Calculated properties

AlAs, La on the Al site, neutral charge state by DFT-PBEsol (remark: its small supercell probably lowers the symmetry; from a small supercell, whose images affect the defect strongly) -> distance from La to As (the 4 nearest As) 2.82 Å, stretching force constant between La and As (the 4 nearest As) 6.5 eV/Å²